Calculated properties

Crystal & Space group & System & Functional & Result \\
\hline
SnGe$_{8}$C$_{3}$ & No. 25 & - & PBEsol & lowest optical phonon frequency at Γ (imaginary shown as negative) -693.1 cm^-1 \\
Cu2Sb-type MnAlGe & P4/nmm & -2% uniaxial strain along [001] & SevenNet-0 (machine-learned potential) & energy relative to the unstrained structure 2.252 meV per atom; uniaxial normal stress (compression negative) -2.325 GPa \\